Computed values

Calculations on gaseous ZnMe(NHtBu) (name: (tert-butylamido)(methyl)zinc) with ωB97M-V//ωB97X-D3(BJ) (remark: not checked against measurements; the ion is at best metastable) yield an adiabatic electron affinity of -0.39 eV and an anion vertical detachment energy of 0.27 eV.